Simulation summary

r²SCAN gives cubic ZnTi₂Se₄ (space group Fd3̄m, cubic) a colour CIELAB (L*) of 63, a colour CIELAB (a*) of -1, a colour CIELAB (b*) of -1 and a colour CIELAB (C*) of 2.
r²SCAN gives Ca6PdPt5 (space group Cmmm) a colour CIELAB (L*) of 87, a colour CIELAB (a*) of 2, a colour CIELAB (b*) of 8 and a colour CIELAB (C*) of 8.
r²SCAN predicts that Pd5AuSn3 (space group P63/mcm) has a colour CIELAB (L*) of 77, a colour CIELAB (a*) of 1, a colour CIELAB (b*) of 7 and a colour CIELAB (C*) of 7.
r²SCAN predicts that monoclinic Sc₅GeO₅ (space group C2/m, monoclinic) has a colour CIELAB (L*) of 54, a colour CIELAB (a*) of -1, a colour CIELAB (b*) of -7 and a colour CIELAB (C*) of 7.
r²SCAN gives rhombohedral BaAg₉In₂ (space group R3̄m, rhombohedral) a colour CIELAB (L*) of 87, a colour CIELAB (a*) of 4, a colour CIELAB (b*) of 6 and a colour CIELAB (C*) of 7.
r²SCAN predicts that orthorhombic La₃Zn₃Si₂ (space group Cmcm, orthorhombic) has a colour CIELAB (L*) of 75, a colour CIELAB (a*) of 1, a colour CIELAB (b*) of 2 and a colour CIELAB (C*) of 2.
r²SCAN predicts that Ca2Mg2GeSi (space group P-6m2) has a colour CIELAB (L*) of 81, a colour CIELAB (a*) of -1, a colour CIELAB (b*) of 6 and a colour CIELAB (C*) of 6.
r²SCAN predicts that monoclinic Ca₂YAu₆ (space group C2/m, monoclinic) has a colour CIELAB (L*) of 77, a colour CIELAB (a*) of 1, a colour CIELAB (b*) of 5 and a colour CIELAB (C*) of 5.
r²SCAN gives cubic WFe₂ (space group Fd3̄m, cubic) a colour CIELAB (L*) of 81, a colour CIELAB (a*) of -1, a colour CIELAB (b*) of 1 and a colour CIELAB (C*) of 2.
r²SCAN predicts that LaAuIn3 (space group I4mm) has a colour CIELAB (L*) of 81, a colour CIELAB (a*) of 1, a colour CIELAB (b*) of 0.00 and a colour CIELAB (C*) of 1.
r²SCAN gives Ag4TeSe (space group C2/c) a colour CIELAB (L*) of 68, a colour CIELAB (a*) of 0.00, a colour CIELAB (b*) of -2 and a colour CIELAB (C*) of 2.
r²SCAN gives monoclinic La₈Ag₂Au (space group C2/m, monoclinic) a colour CIELAB (L*) of 86, a colour CIELAB (a*) of -1, a colour CIELAB (b*) of 5 and a colour CIELAB (C*) of 5.